Computed values

## Ge$_2$P$_2$Zn (space group P2, monoclinic)
r2SCAN+rVV10 results
net magnetization: 0.00 μB per atom

## Cs48CrAg15Te16 (space group I4mm)
r²SCAN results
remark: the magnetic order is undecided
net magnetization: 0.06 μB per atom

## Al$_3$O$_6$Y (space group Pmc2$_1$, orthorhombic)
r²SCAN results
net magnetization: 0.00 μB per atom

## Au$_2$CdGeTe$_4$ (space group I$\bar{4}$, tetragonal)
r2SCAN+rVV10 results
net magnetization: 0.00 μB per atom

## FeTa2Te6 (space group P4/mmm)
r2SCAN+rVV10 results
remark: the magnetic order is undecided
net magnetization: 0.35 μB per atom

## ordered Cd$_{0.2}$Zn$_{0.8}$O (space group Pmn2$_1$, orthorhombic)
r²SCAN results
net magnetization: 0.00 μB per atom

## MnFe3Rh4O12 (space group P-6m2)
r2SCAN+U results
net magnetization: 0.00 μB per atom

## F$_{13}$Fe$_4$ (space group R3, rhombohedral)
r2SCAN+U results
net magnetization: 0.15 μB per atom

## MgNi$_5$Sc (space group P1, triclinic)
r²SCAN results
remark: the magnetic order is undecided
net magnetization: 0.15 μB per atom

## ordered YW$_{0.5}$Mo$_{0.5}$N$_3$ (space group Fm$\bar{3}$m, cubic)
r²SCAN results
net magnetization: 0.00 μB per atom

## CdF$_6$Hg$_2$ (space group Cmce, orthorhombic)
r²SCAN results
net magnetization: 0.00 μB per atom

## Al$_2$Be$_6$Mn (space group Imm2, orthorhombic)
r²SCAN results
net magnetization: 0.00 μB per atom